When O trapped at a vacancy of C in ZrC (Fm3̄m) (oxygen with 6 Zr in its first coordination shell) is calculated with RPBE on rescaled r2SCAN geometries (remark: not checked against measurements), the interstitial O–vacancy binding energy without zero-point correction (positive = attractive) is 4.12 eV and the Eb(O–vacancy) for interstitial O (positive = bound, incl. r²SCAN ZPE) is 4.12 eV.

We ran RPBE on rescaled r2SCAN geometries on O trapped at a vacancy of Si in NbSi2 (P6222) (O next to 1 Si) (remark: not checked against measurements) and found that its interstitial O–vacancy binding energy without zero-point correction (positive = attractive) is 1.65 eV and its Eb(O–vacancy) for interstitial O (positive = bound, incl. r²SCAN ZPE) is 1.66 eV.

We ran DFT (r2SCAN) on O trapped at a vacancy of Ta in Ta₅N₆ (P6₃/mcm) (lowest in energy of the symmetry-distinct Ta sites, O coordination: 2 Ta + 4 N) (remark: not checked against measurements; the real crystal is probably full of vacancies, unlike this ideal one; includes the vacancy's move to another kind of site; a site further from the vacancy may bind it more) and found that its interstitial O–vacancy binding energy without zero-point correction (positive = attractive) is -0.16 eV and its Eb of interstitial O to the vacancy (with ZPE, Eb > 0 for attraction) is -0.16 eV.